DFT results

CH3CH2OH on the Ru(0001) surface at a cod precoverage of 1.3 molecules nm⁻², 1.59 nm² cell, cod: 1,5-cyclooctadiene | optB88-vdW//rev-vdW-DF2 (remark: the same calculation in rev-vdW-DF2 missed its lab check on clean surfaces; the clean surface's cell may differ in width; it binds differently on the clean surface) | E_ads − E_ads(clean surface), positive if weaker 0.11 eV